Simulation summary

r2SCAN+rVV10 predicts that CsRb2KBr4 [P2/m] has an energy separation ΔE to the next valence band of 0.00 eV.
r2SCAN meta-GGA predicts that Al3SrGe [I4mm] has a formation energy from the elements of -0.30 eV per atom.
r2SCAN meta-GGA predicts that Au4ZrMg [C2/m] has a real permittivity ε′ at 633 nm of 6.0 and an imaginary part of the relative permittivity at 633 nm of 18.
r2SCAN+U predicts that TiVO4 [P2/c] has a magnetisation μ_0M of 0.19 T.
r2SCAN+U predicts that MnSr6O8 [Fm-3m] has an average Bader charge of Sr of 1.55 e, an average Bader charge of Mn of 1.95 e and an average Bader charge of O of -1.41 e.
r2SCAN+U gives SnCrLiCl6 [P-31c] a Cr NQCC (absolute value) of 0.032 MHz, a highest ν_NQR(Cr) of 0.018 MHz, an electric field gradient V_zz at Sn of -1.39 ×10²¹ V/m², an EFG asymmetry (Sn) of 0.00, an electric field gradient V_zz at Cl of 12.7 ×10²¹ V/m² and an EFG asymmetry (Cl) of 0.61.
r2SCAN meta-GGA gives ordered CaIn0.75Al0.25 [P4/mmm] a Ca 3d PDOS at E_F (states/eV/Ca atom) of 0.30, an In 5s PDOS at E_F (states/eV/In atom) of 0.040, an In 5p PDOS at E_F (states/eV/In atom) of 0.44 and an Al 3p PDOS at E_F (states/eV/Al atom) of 0.45.
r2SCAN meta-GGA predicts that PaRb2CsO4 [C2/m] has a bulk modulus (K) of 30.1 GPa.